monoclinic Cl6 Mg2 Zn1 in C2/m, 2D sheet, 1 layer thick by PBE+D3(BJ) => ionization potential 7.91 eV
monoclinic Hf1 O8 Ti2 Zr1 in P2, Ta dopant on a Ti site (TaTi) (site 2 of 2), on 1 of 4 sublattice sites by DFT-r2SCAN (remark: doubtful) => substitutional energy 1.39 eV